Task: estimate the DFT-r2SCAN result for CsZnF4 (space group C2/c, no. 15).
Answer: energy of formation -2.36 eV/atom

Task: estimate the DFT-r2SCAN result for Sc4RhZnGa2 (space group R-3m, no. 166).
Answer: energy of formation -0.70 eV/atom

Q: What does DFT-r2SCAN give for Ti2Pt3Cu4 (space group C2/m, no. 12)?
A: The energy of formation is -0.54 eV/atom.

Task: estimate the DFT-r2SCAN result for LiP4N7 (space group Pmn21).
Answer: energy of formation -0.60 eV/atom

Q: What does DFT-r2SCAN give for Ba8In2Sn (space group C2/m, no. 12)?
A: The energy of formation is -0.44 eV/atom.

When P2O5 (Fdd2) is measured, the formation enthalpy is -3096 kJ/mol for P4O10 (orthorhombic, 298 K).
Task: estimate the DFT-r2SCAN result for P2O5 (space group Fdd2).
Answer: energy of formation -2.11 eV/atom

Q: What does r2SCAN+rVV10 give for C8H16N4O2 (space group P2_1/c, no. 14)?
A: The energy of formation is -0.15 eV/atom.

Task: estimate the r2SCAN+rVV10 result for C16H13BrN2O4S (space group P-1, no. 2).
Answer: energy of formation -0.21 eV/atom